Relaxed structures from a DFT study of these cases:
- W on Zn's site with added H near the interface of amorphous Al2O3 on amorphous InGaZn4O7
- W on Zn's site near the interface of amorphous Al2O3 on amorphous InGaZn4O7

They can include metastable forms and reference structures, such as a clean host or a free molecule. Learned potentials proposed many of the starting structures, and made any amorphous part.

A periodic cell (Al52Ga11HIn11O155WZn43, charge +4, net moment 1 μB), relaxed in r2SCAN:
274
Lattice="11 0 0 0 11 0 0 0 25.5228" pbc="T T T"
Zn 3.566 4.398 0.04
O 2.173 0.315 0.05
Al 3.603 1.353 0.076
Zn 0.541 1.323 0.168
O 5.519 3.917 0.177
O 8.548 7.751 0.204
Zn 2.287 6.928 0.335
Al 10.682 4.583 0.373
Zn 10.516 7.903 0.388
Zn 5.096 8.644 0.389
Ga 6.649 0.505 0.498
In 7.538 5.827 0.645
O 6.995 9.733 0.611
O 3.216 8.823 0.793
Zn 8.608 2.338 1.394
O 2.995 5.59 1.464
O 6.019 7.2 1.476
O 3.901 1.891 1.748
O 10.415 1.58 1.839
O 6.855 1.377 2.113
O 7.745 4.009 2.074
O 0.878 7.596 2.119
In 7.741 8.464 2.143
In 5.684 3.198 2.222
O 10.845 4.472 2.188
Zn 4.457 6.515 2.386
Zn 1.365 5.708 2.587
Zn 2.366 8.874 2.585
O 8.736 6.649 2.656
Zn 10.654 10.904 2.741
O 9.516 9.38 3.02
O 1.643 10.663 3.029
Ga 3.031 0.939 3.072
Zn 0.331 2.763 3.175
O 4.845 4.858 3.347
Zn 10.443 7.652 3.466
In 8.969 4.811 3.619
O 3.783 7.894 3.647
O 6.949 9.595 3.708
Zn 6.264 0.562 3.779
O 4.351 10.931 3.873
O 2.113 2.343 3.985
O 5.385 2.449 4.308
Zn 5.247 8.946 4.419
O 1.964 5.419 4.488
In 3.458 3.817 4.673
Ga 8.648 10.036 4.654
O 10.291 0.184 4.815
O 10.215 3.351 4.77
Zn 5.781 5.7 4.788
O 0.905 8.361 4.856
Zn 1.069 10.299 4.981
O 9.921 6.327 5.114
Zn 2.579 7.284 5.061
O 7.567 4.933 5.251
O 7.653 0.516 5.362
O 6.353 7.323 5.553
Zn 4.236 0.431 5.753
In 0.381 4.833 5.783
Zn 9.374 1.633 5.867
Ga 8.131 6.825 5.906
In 6.46 3.103 5.962
O 8.847 8.706 5.952
O 2.348 0.163 6.208
O 4.79 4.521 6.161
O 5.107 9.704 6.245
Zn 1.304 1.7 6.507
In 10.741 7.953 6.562
O 1.839 3.537 6.723
O 3.208 7.68 6.861
Zn 6.634 10.784 6.884
O 5.349 1.475 7.058
Zn 5.208 7.99 7.11
O 8.101 2.593 7.152
Zn 2.715 9.564 7.435
O 10.667 1.504 7.53
O 0.543 6.156 7.456
O 8.664 6.821 7.743
O 0.771 9.261 7.737
Zn 4.654 5.104 7.97
Zn 2.247 6.804 8.274
Zn 9.686 2.913 8.514
O 5.609 6.756 8.532
Zn 0.028 10.842 8.508
Zn 4.147 1.171 8.577
Zn 6.914 2.191 8.64
Ga 1.951 3.735 8.581
O 6.879 9.985 8.608
Zn 10.206 5.743 8.918
In 8.304 8.536 8.915
O 3.803 10.278 8.905
O 5.878 3.949 8.97
Zn 7.235 5.646 8.992
O 3.063 5.112 9.104
O 2.775 2.281 9.322
O 8.74 4.515 9.331
O 0.337 3.952 9.413
O 9.472 10.107 9.649
O 5.62 1.46 9.997
O 8.525 2.086 10.006
Zn 5.616 10.369 10.049
O 2.549 7.501 10.055
O 1.128 10.833 10.144
O 10.469 7.129 10.262
O 7.564 7.236 10.392
Zn 5.598 7.441 10.373
Ga 5.394 3.199 10.617
Ga 8.637 0.415 10.686
In 2.844 9.543 10.666
In 1.903 1.506 11.035
Zn 3.414 5.667 11.024
Ga 8.472 3.7 11.09
Ga 1.054 7.237 11.121
Zn 0.413 4.401 11.349
O 4.846 8.987 11.255
Zn 10.73 9.823 11.271
O 6.745 4.025 11.535
O 7.125 10.74 11.595
Zn 8.99 6.975 11.694
O 3.383 0.274 11.823
O 9.625 4.949 11.857
O 5.004 6.289 11.915
O 9.87 0.402 12.022
H 6.68 0.501 12.005
O 4.091 3.537 11.954
O 1.212 8.813 12.031
O 1.694 5.746 12.099
O 0.688 2.676 12.19
O 9.432 8.693 12.604
Zn 6.51 5.449 12.802
O 8.448 2.548 12.884
Zn 4.806 7.957 13.005
Ga 10.145 1.876 13.087
Zn 7.897 9.65 13.163
Al 4.054 0.453 13.399
O 5.516 1.623 13.512
O 8.031 6.291 13.639
Zn 0.043 8.64 13.697
W 4.295 3.205 13.808
Zn 9.704 5.324 13.801
O 3.067 7.532 13.867
O 3.035 1.765 13.996
Al 2.008 6.101 14.016
O 6.426 8.456 14.088
Ga 7.178 2.387 14.185
Zn 1.339 2.765 14.232
O 2.783 4.417 14.163
O 0.236 6.726 14.203
O 0.146 1.186 14.394
O 6.116 4.059 14.373
O 4.23 9.997 14.383
O 10.54 3.776 14.459
O 7.267 10.771 14.623
O 1.289 9.64 14.834
Al 7.635 7.418 14.983
Al 2.883 8.881 14.987
Al 5.843 9.861 15.296
Al 0.368 10.976 15.579
O 7.85 1.954 15.831
O 4.331 2.997 15.842
O 9.148 7.823 15.822
O 1.818 5.949 15.906
O 4.367 5.557 16.048
Al 0.2 6.76 16.042
O 9.717 10.41 15.979
Al 8.172 0.238 16.057
Al 6.033 4.962 16.055
Al 10.752 3.834 16.192
Al 2.933 4.406 16.185
O 6.738 6.557 16.175
O 1.481 3.244 16.256
O 5.332 0.19 16.561
O 3.222 8.343 16.611
O 10.169 5.473 16.66
O 6.512 9.009 16.711
O 7.472 4.283 16.935
Al 9.763 8.965 17.014
O 0.912 0.551 17.056
Al 4.793 1.791 17.092
O 0.386 8.222 17.069
O 9.842 2.92 17.309
Al 3.565 6.464 17.454
Al 1.597 2.002 17.58
Al 7.957 2.617 17.568
Al 8.659 5.405 17.643
O 7.742 0.121 17.778
Al 6.443 7.54 17.816
O 3.078 4.687 17.943
Al 1.964 8.64 17.887
O 3.275 1.562 17.955
Al 6.109 10.318 18.025
O 6.095 2.511 18.102
O 5.077 6.546 18.423
O 7.815 6.659 18.544
O 2.443 7.158 18.641
O 9.464 9.459 18.684
O 2.28 10.055 18.842
O 1.076 2.961 18.947
O 5.91 8.861 19.058
O 8.734 1.971 19.155
Al 10.189 3.095 19.18
O 9.179 4.612 19.17
O 5.138 0.237 19.333
Al 8.946 0.195 19.289
Al 3.362 0.382 19.288
Al 2.506 4.192 19.532
Al 5.726 3.129 19.719
O 3.935 3.107 20.121
O 6.462 4.721 20.058
O 1.125 5.304 20.086
Al 5.194 5.952 20.095
O 0.732 8.435 20.101
Al 9.996 8.533 20.085
Al 8.162 5.658 20.21
O 10.676 0.29 20.258
Al 2.015 6.964 20.354
Al 1.193 10.166 20.422
O 9.314 7.029 20.494
O 3.569 5.587 20.64
Al 5.016 8.668 20.587
O 7.758 10.803 20.579
O 2.444 0.454 20.799
Al 6.126 0.383 20.925
O 10.535 3.045 20.994
O 3.289 8.349 20.987
O 5.931 2.116 21.151
O 5.858 7.188 21.186
Al 0.564 4.391 21.46
Al 10.753 1.436 21.705
O 9.546 9.212 21.677
O 5.273 10.013 21.664
Al 4.276 2.645 21.864
O 2.179 3.784 22.068
O 8.367 5.573 22.064
O 1.818 6.651 22.157
Al 9.029 7.318 22.225
Al 8.404 10.486 22.254
O 0.954 10.084 22.356
O 9.236 1.129 22.541
Al 3.283 5.351 22.526
Al 2.357 0.332 22.593
O 3.974 1.158 22.778
O 4.711 4.104 22.825
Al 2.958 8.089 22.763
O 6.822 0.348 22.988
O 1.073 1.619 22.978
O 10.784 4.837 23.001
O 7.625 7.967 23.017
Al 5.967 7.247 23.091
O 4.205 6.853 23.163
O 10.426 7.513 23.326
O 7.554 3.399 23.415
Al 8.959 4.592 23.367
Al 10.615 9.338 23.384
Al 5.053 10.584 23.403
Al 7.898 1.679 23.55
O 3.247 9.865 23.512
Al 0.808 6.367 23.68
Al 1.649 3.271 23.796
O 8.955 9.962 23.928
Al 6.04 4.237 23.997
O 2.287 5.111 24.118
O 5.752 8.892 24.111
O 6.52 5.905 24.222
O 1.926 7.88 24.245
Al 7.696 8.898 24.576
O 3.028 2.738 24.774
Al 2.12 9.577 25.035
O 5.038 0.428 25.113
O 0.402 3.17 25.138
O 0.293 9.566 25.107
O 9.07 4.736 25.161
O 8.019 1.484 25.278
O 0.35 6.147 25.464

A periodic cell (Al52Ga11HIn11O155WZn43, charge +3, net moment 2 μB), relaxed in r2SCAN:
274
Lattice="11 0 0 0 11 0 0 0 25.5228" pbc="T T T"
O 2.175 0.317 0.035
Zn 3.565 4.396 0.044
Al 3.61 1.351 0.062
Zn 0.549 1.334 0.173
O 5.517 3.911 0.174
O 8.555 7.754 0.197
Zn 2.293 6.927 0.327
Al 10.683 4.589 0.371
Zn 10.522 7.906 0.416
Zn 5.095 8.641 0.387
Ga 6.652 0.505 0.498
O 6.998 9.733 0.602
In 7.548 5.83 0.653
O 3.213 8.824 0.79
Zn 8.612 2.332 1.4
O 2.997 5.595 1.462
O 6.015 7.202 1.471
O 3.927 1.875 1.73
O 10.42 1.582 1.832
O 6.867 1.372 2.112
O 7.747 4.006 2.07
O 0.868 7.603 2.13
In 7.745 8.465 2.136
In 5.689 3.197 2.226
O 10.845 4.478 2.18
Zn 4.459 6.515 2.396
Zn 1.362 5.714 2.587
O 8.723 6.64 2.633
Zn 2.367 8.879 2.59
Zn 10.669 10.906 2.739
O 9.523 9.383 2.996
O 1.65 10.668 3.033
Ga 3.043 0.945 3.063
Zn 0.334 2.769 3.176
O 4.847 4.861 3.354
Zn 10.445 7.665 3.5
In 8.96 4.816 3.626
O 3.782 7.899 3.647
O 6.95 9.6 3.692
Zn 6.266 0.567 3.787
O 2.135 2.375 3.913
O 4.354 10.932 3.867
O 5.409 2.451 4.294
Zn 5.264 8.928 4.425
O 1.963 5.436 4.483
Ga 8.653 10.047 4.632
In 3.446 3.822 4.679
O 10.287 0.192 4.799
O 10.205 3.357 4.753
Zn 5.779 5.689 4.811
O 0.898 8.38 4.884
Zn 1.062 10.326 5.005
O 9.919 6.324 5.096
Zn 2.572 7.301 5.067
O 7.567 4.934 5.266
O 7.662 0.51 5.367
O 6.349 7.319 5.562
Zn 4.248 0.402 5.752
In 0.373 4.839 5.769
Zn 9.401 1.631 5.881
Ga 8.133 6.846 5.917
O 8.859 8.695 5.889
In 6.47 3.087 5.966
O 2.363 0.166 6.217
O 4.784 4.5 6.167
O 5.136 9.697 6.235
In 10.727 7.971 6.598
Zn 1.367 1.67 6.724
O 1.826 3.547 6.693
O 3.212 7.698 6.858
Zn 6.669 10.752 6.899
O 5.382 1.451 7.027
Zn 5.221 8.006 7.142
O 8.121 2.591 7.153
O 0.554 6.163 7.443
Zn 2.681 9.557 7.465
O 10.654 1.502 7.574
O 8.714 6.868 7.746
O 0.728 9.334 7.739
Zn 4.65 5.07 7.984
Zn 2.271 6.794 8.269
Zn 4.173 1.156 8.536
Zn 9.689 2.921 8.544
O 5.602 6.723 8.527
Zn 6.945 2.184 8.643
Ga 1.937 3.776 8.554
O 6.872 9.876 8.597
Zn 0.026 10.874 8.629
Zn 10.197 5.75 8.911
O 3.8 10.275 8.898
O 5.882 3.914 8.964
Zn 7.211 5.624 9.025
In 8.356 8.512 9.041
O 2.669 2.198 9.118
O 3.06 5.112 9.126
O 8.728 4.516 9.342
O 0.332 3.991 9.403
O 9.465 10.144 9.746
O 5.636 1.418 9.941
O 8.534 2.088 10.041
O 2.487 7.598 9.982
Zn 5.621 10.327 10.043
O 10.429 7.157 10.239
O 1.139 10.948 10.25
O 7.518 7.189 10.434
Zn 5.518 7.37 10.374
Ga 5.371 3.141 10.614
In 2.829 9.58 10.678
Ga 8.612 0.443 10.784
In 2.094 1.636 11.05
Ga 8.45 3.702 11.119
Zn 3.396 5.387 11.146
Ga 1.047 7.267 11.069
O 4.827 8.943 11.242
Zn 0.398 4.409 11.353
Zn 10.77 9.941 11.378
O 6.705 4.009 11.531
O 7.08 10.732 11.619
O 3.89 3.438 11.716
Zn 8.983 6.967 11.716
O 3.473 0.282 11.802
O 9.614 4.966 11.856
O 4.957 6.231 11.948
O 1.198 8.815 12.039
H 6.608 0.47 12.056
O 1.659 5.782 12.078
O 9.781 0.401 12.175
O 0.714 2.684 12.172
O 9.423 8.675 12.621
Zn 6.51 5.445 12.803
O 8.473 2.611 12.892
Zn 4.784 7.936 12.995
Ga 10.178 1.943 13.128
Zn 7.895 9.637 13.171
Al 4.141 0.49 13.381
O 5.602 1.596 13.392
O 8.028 6.282 13.649
Zn 0.035 8.617 13.705
W 4.326 3.275 13.779
Zn 9.697 5.316 13.81
O 3.048 7.55 13.868
O 3.121 1.777 14.002
Al 1.998 6.119 14.022
O 6.399 8.425 14.094
Ga 7.162 2.375 14.15
Zn 1.422 2.768 14.216
O 2.744 4.453 14.176
O 0.226 6.712 14.23
O 0.21 1.214 14.399
O 10.544 3.756 14.435
O 6.145 4.063 14.368
O 4.234 10.013 14.366
O 7.263 10.726 14.639
O 1.272 9.638 14.836
Al 7.615 7.404 14.99
Al 2.881 8.912 14.972
Al 5.824 9.841 15.292
Al 0.38 10.991 15.575
O 7.845 1.944 15.807
O 9.116 7.845 15.832
O 4.368 3.07 15.892
O 1.837 5.987 15.942
Al 8.168 0.234 16.046
O 4.368 5.607 16.027
O 9.728 10.432 15.979
Al 6.003 4.923 16.057
Al 0.212 6.751 16.065
Al 10.753 3.817 16.169
Al 2.963 4.407 16.16
O 6.767 6.511 16.198
O 1.485 3.254 16.252
O 5.327 0.187 16.56
O 10.152 5.461 16.636
O 3.218 8.383 16.603
O 6.464 8.98 16.713
O 7.453 4.254 16.948
Al 9.761 8.979 17.005
O 0.924 0.55 17.061
Al 4.796 1.802 17.07
O 0.375 8.223 17.077
O 9.844 2.907 17.291
Al 3.541 6.474 17.429
Al 1.608 2.01 17.566
Al 7.954 2.599 17.553
Al 8.631 5.401 17.618
O 7.737 0.099 17.768
Al 6.433 7.522 17.815
O 3.086 4.696 17.931
Al 1.963 8.657 17.87
O 3.281 1.564 17.951
Al 6.096 10.305 18.015
O 6.103 2.474 18.115
O 5.056 6.554 18.422
O 7.803 6.646 18.556
O 2.436 7.175 18.632
O 9.469 9.461 18.683
O 2.268 10.058 18.848
O 1.08 2.963 18.939
O 8.742 1.961 19.14
O 9.18 4.609 19.15
O 5.931 8.855 19.069
Al 10.19 3.094 19.16
O 5.127 0.215 19.338
Al 8.943 0.188 19.279
Al 3.356 0.384 19.281
Al 2.509 4.197 19.512
Al 5.725 3.122 19.712
O 3.933 3.109 20.118
O 6.457 4.714 20.052
O 1.128 5.307 20.078
Al 5.191 5.949 20.086
O 0.733 8.435 20.118
Al 9.999 8.531 20.081
Al 8.166 5.654 20.195
O 10.676 0.288 20.261
Al 2.017 6.969 20.346
Al 1.191 10.168 20.424
O 9.323 7.024 20.487
O 3.568 5.588 20.637
Al 5.023 8.664 20.585
O 7.758 10.808 20.577
O 2.445 0.455 20.801
Al 6.121 0.375 20.913
O 10.534 3.047 20.981
O 3.295 8.349 20.985
O 5.925 2.108 21.147
O 5.856 7.18 21.187
Al 0.566 4.391 21.449
Al 10.751 1.441 21.698
O 9.54 9.21 21.671
O 5.281 10.006 21.668
Al 4.274 2.644 21.859
O 2.178 3.786 22.067
O 8.366 5.57 22.054
O 1.821 6.651 22.153
Al 9.029 7.316 22.215
Al 8.406 10.491 22.249
O 0.953 10.086 22.362
O 9.236 1.135 22.538
Al 3.283 5.351 22.52
Al 2.355 0.334 22.593
O 3.972 1.16 22.78
O 4.711 4.102 22.823
Al 2.961 8.088 22.759
O 6.826 0.347 22.99
O 1.07 1.624 22.972
O 10.784 4.837 22.992
O 7.627 7.962 23.015
Al 5.969 7.242 23.089
O 4.205 6.85 23.164
O 10.427 7.512 23.315
O 7.553 3.4 23.412
Al 8.959 4.595 23.361
Al 10.615 9.334 23.386
Al 5.059 10.58 23.4
Al 7.898 1.68 23.549
O 3.25 9.863 23.508
Al 0.808 6.369 23.674
Al 1.647 3.275 23.791
O 8.957 9.962 23.922
Al 6.04 4.237 23.998
O 2.288 5.113 24.116
O 5.753 8.886 24.109
O 6.523 5.903 24.223
O 1.928 7.88 24.238
Al 7.699 8.896 24.571
O 3.024 2.74 24.773
Al 2.119 9.576 25.03
O 5.044 0.424 25.104
O 0.401 3.176 25.132
O 0.293 9.56 25.108
O 9.072 4.742 25.153
O 8.02 1.486 25.277
O 0.353 6.153 25.459

A periodic cell (Al52Ga11HIn11O155WZn43, charge +2, net moment 3 μB), relaxed in r2SCAN:
274
Lattice="11 0 0 0 11 0 0 0 25.5228" pbc="T T T"
Zn 3.551 4.402 0.042
Al 3.605 1.352 0.051
Zn 0.543 1.335 0.187
O 5.5 3.9 0.166
O 8.549 7.756 0.188
Al 10.677 4.582 0.366
Zn 2.248 6.958 0.377
Zn 10.507 7.9 0.421
Zn 5.087 8.632 0.392
Ga 6.641 0.501 0.501
O 6.994 9.73 0.601
In 7.55 5.825 0.666
O 3.206 8.84 0.791
Zn 8.6 2.321 1.41
O 2.989 5.596 1.456
O 6.005 7.201 1.467
O 3.917 1.867 1.718
O 10.408 1.566 1.824
O 6.856 1.367 2.11
O 7.73 3.997 2.058
O 0.878 7.591 2.111
In 7.739 8.458 2.141
In 5.672 3.193 2.232
O 10.845 4.465 2.167
Zn 4.455 6.504 2.404
Zn 1.363 5.686 2.602
O 8.712 6.614 2.59
Zn 2.37 8.881 2.606
Zn 10.659 10.896 2.749
O 9.523 9.358 3.006
O 1.647 10.668 3.015
Ga 3.041 0.944 3.064
Zn 0.326 2.758 3.178
O 4.83 4.849 3.36
Zn 10.459 7.65 3.494
In 8.951 4.805 3.616
O 3.782 7.896 3.644
O 6.956 9.597 3.698
Zn 6.274 0.567 3.795
O 2.127 2.366 3.91
O 4.357 10.923 3.855
O 5.407 2.44 4.298
Zn 5.26 8.934 4.428
O 1.95 5.434 4.49
O 10.186 3.343 4.742
In 3.429 3.815 4.715
Ga 8.655 10.035 4.651
O 10.287 0.177 4.798
Zn 5.769 5.688 4.811
O 0.912 8.386 4.861
Zn 1.074 10.333 4.998
O 9.911 6.346 5.074
Zn 2.574 7.286 5.069
O 7.565 4.94 5.254
O 7.666 0.511 5.366
O 6.347 7.328 5.543
Zn 4.256 0.426 5.739
In 0.352 4.829 5.78
Zn 9.402 1.639 5.871
Ga 8.13 6.836 5.911
O 8.851 8.703 5.942
In 6.479 3.094 5.962
O 2.374 0.17 6.205
O 4.798 4.505 6.176
O 5.13 9.707 6.242
In 10.748 7.985 6.58
Zn 1.365 1.676 6.699
O 1.852 3.549 6.686
O 3.216 7.694 6.856
Zn 6.662 10.772 6.901
O 5.385 1.464 7.03
Zn 5.217 7.996 7.121
O 8.127 2.596 7.159
O 0.546 6.178 7.444
Zn 2.714 9.566 7.447
O 10.659 1.496 7.565
O 8.654 6.813 7.748
O 0.763 9.326 7.737
Zn 4.658 5.077 7.992
Zn 2.268 6.801 8.273
Zn 4.178 1.165 8.534
Zn 9.694 2.924 8.534
Ga 1.946 3.776 8.549
O 5.6 6.739 8.527
Zn 6.947 2.192 8.647
O 6.885 9.935 8.613
Zn 0.032 10.864 8.602
Zn 10.2 5.744 8.903
O 3.805 10.284 8.907
O 5.894 3.931 8.984
Zn 7.23 5.638 8.997
In 8.33 8.515 8.978
O 2.684 2.208 9.135
O 3.065 5.115 9.13
O 0.343 3.984 9.408
O 8.735 4.511 9.362
O 9.471 10.117 9.723
O 5.636 1.428 9.951
O 8.546 2.079 10.046
O 2.514 7.583 9.998
Zn 5.614 10.339 10.048
O 10.455 7.139 10.244
O 1.131 10.928 10.241
O 7.526 7.209 10.423
Zn 5.528 7.382 10.372
Ga 5.378 3.151 10.622
Ga 8.607 0.415 10.747
In 2.83 9.579 10.675
In 2.067 1.62 11.032
Ga 8.46 3.699 11.12
Zn 3.406 5.402 11.137
Ga 1.067 7.25 11.077
O 4.828 8.952 11.25
Zn 10.756 9.889 11.336
Zn 0.399 4.41 11.351
O 6.718 3.979 11.567
O 7.082 10.731 11.621
O 3.913 3.464 11.742
Zn 8.994 6.968 11.686
O 3.45 0.287 11.815
O 9.617 4.971 11.867
O 4.972 6.239 11.948
O 1.202 8.806 12.04
H 6.62 0.477 12.055
O 1.67 5.773 12.1
O 9.771 0.354 12.154
O 0.698 2.672 12.168
O 9.425 8.656 12.63
Zn 6.522 5.45 12.796
O 8.5 2.607 12.913
Zn 4.787 7.939 12.991
Ga 10.181 1.885 13.087
Zn 7.903 9.639 13.163
Al 4.13 0.502 13.387
O 5.605 1.591 13.407
O 8.026 6.281 13.665
Zn 0.045 8.623 13.701
W 4.33 3.272 13.775
Zn 9.702 5.333 13.81
O 3.056 7.554 13.879
O 3.111 1.79 14.016
Al 2.008 6.12 14.03
O 6.397 8.43 14.096
Ga 7.17 2.381 14.151
Zn 1.402 2.8 14.205
O 2.746 4.456 14.197
O 0.245 6.729 14.255
O 0.19 1.238 14.413
O 6.15 4.063 14.373
O 4.232 10.026 14.371
O 10.59 3.818 14.46
O 7.273 10.722 14.645
O 1.278 9.657 14.831
Al 7.609 7.409 14.992
Al 2.883 8.923 14.97
Al 5.825 9.845 15.288
Al 0.383 0.004 15.575
O 7.842 1.945 15.818
O 9.096 7.861 15.846
O 4.379 3.068 15.901
O 4.375 5.604 16.036
O 1.861 5.998 15.971
O 9.734 10.444 15.988
Al 8.17 0.236 16.05
Al 6.01 4.925 16.051
Al 0.239 6.757 16.082
Al 10.775 3.846 16.187
Al 2.978 4.395 16.164
O 6.764 6.516 16.203
O 1.496 3.257 16.268
O 5.331 0.192 16.562
O 3.217 8.398 16.603
O 10.171 5.486 16.675
O 6.437 8.978 16.715
O 7.461 4.265 16.947
Al 9.762 8.987 17.005
O 0.933 0.553 17.064
Al 4.804 1.804 17.075
O 0.379 8.24 17.076
O 9.851 2.928 17.293
Al 3.527 6.469 17.423
Al 7.962 2.614 17.549
Al 1.615 2.013 17.572
Al 8.635 5.412 17.626
O 7.738 0.078 17.77
Al 6.423 7.521 17.814
O 3.093 4.689 17.941
Al 1.968 8.666 17.868
O 3.288 1.564 17.958
Al 6.092 10.301 18.014
O 6.112 2.477 18.119
O 5.042 6.563 18.425
O 7.791 6.646 18.565
O 2.427 7.179 18.629
O 9.475 9.458 18.687
O 1.082 2.959 18.948
O 2.269 10.06 18.854
O 8.748 1.954 19.125
O 5.935 8.855 19.076
Al 10.19 3.096 19.158
O 9.168 4.607 19.157
O 5.128 0.215 19.341
Al 8.941 0.182 19.275
Al 3.359 0.385 19.288
Al 2.51 4.196 19.523
Al 5.725 3.119 19.714
O 3.935 3.102 20.121
O 6.45 4.713 20.052
O 1.122 5.31 20.073
Al 5.184 5.948 20.082
O 0.733 8.436 20.125
Al 10 8.528 20.084
Al 8.155 5.656 20.198
O 10.676 0.288 20.262
Al 2.014 6.971 20.344
Al 1.19 10.168 20.429
O 9.323 7.021 20.488
O 3.562 5.583 20.633
Al 5.024 8.658 20.586
O 7.76 10.809 20.577
O 2.445 0.451 20.807
Al 6.123 0.371 20.918
O 10.525 3.049 20.978
O 3.296 8.342 20.984
O 5.93 2.106 21.148
O 5.856 7.173 21.186
Al 0.557 4.394 21.444
Al 10.747 1.444 21.696
O 9.538 9.209 21.67
O 5.281 10 21.667
Al 4.279 2.639 21.861
O 2.17 3.786 22.052
O 8.356 5.572 22.054
O 1.819 6.651 22.15
Al 9.027 7.315 22.217
Al 8.406 10.49 22.25
O 0.949 10.086 22.366
O 9.233 1.136 22.537
Al 3.277 5.345 22.518
Al 2.351 0.333 22.6
O 3.972 1.155 22.777
O 4.709 4.1 22.818
Al 2.962 8.08 22.761
O 6.824 0.343 22.983
O 1.068 1.627 22.958
O 10.774 4.839 22.983
O 7.623 7.965 23.01
Al 5.968 7.234 23.091
O 4.205 6.841 23.157
O 10.428 7.51 23.308
O 7.546 3.397 23.406
Al 8.95 4.595 23.361
Al 10.612 9.33 23.39
Al 5.055 10.57 23.401
O 3.249 9.854 23.5
Al 7.892 1.679 23.55
Al 0.811 6.366 23.677
Al 1.642 3.274 23.784
O 8.954 9.961 23.92
Al 6.033 4.234 24.003
O 2.276 5.104 24.103
O 5.747 8.879 24.109
O 6.524 5.899 24.223
O 1.932 7.871 24.243
Al 7.693 8.896 24.572
O 3.023 2.742 24.759
Al 2.115 9.573 25.026
O 5.037 0.418 25.096
O 0.396 3.171 25.12
O 9.068 4.737 25.146
O 0.29 9.547 25.107
O 8.008 1.482 25.274
O 2.166 0.323 25.514
O 0.341 6.148 25.451
